First-principles data

1. Cs3Ag2Cl3IBr (I-4m2): DFT-PBEsol V/N 37 Å³/atom
2. orthorhombic Y8C2BiPb3 (Amm2): r²SCAN+SOC electronic DOS in a window of about ±0.4 eV centered on the Fermi energy 0.451 states/eV per atom
3. Fe2Ni9Pb (P4/mmm): BEEF-vdW electronic DOS in a window of about ±0.4 eV centered on the Fermi energy 0.852 states/eV per atom, spin polarization near the Fermi level -49.42 %, largest on-site spin moment 2.957 μ_B
4. rutile-type silica: RPA@r²SCAN relative energy E_rel (reference: Pa-3 structure) -384.8 meV per atom
5. trigonal Nb2Mo2CN3 (P3m1), ε_[0001] = -2.4%, uniaxial: r²SCAN+rVV10 electronic DOS in a window of about ±0.2 eV centered on the Fermi energy 0.400 states/eV per atom
6. chalcopyrite CuBSe2 (I-42d), biaxially strained by +0.5% in the (100) plane: DFT (r2SCAN) median photon energy hν for optical transitions 5.011 eV, energy difference ΔE with respect to the unstrained lattice 0.372 meV per atom, mean biaxial stress (tension positive) 0.747 GPa
7. monoclinic GaSbAl4N2P4 (Cm): DFT-PBEsol polycrystalline shear wave velocity 3.479 km s⁻¹, Debye temperature derived from elastic moduli 443.5 K
8. InAl2N2As (P3m1), on the lattice of GaAl2N2As: DFT-PBEsol (remark: doubtful) R at 589 nm 37.12 %, refractive index n (λ = 589 nm) 1.673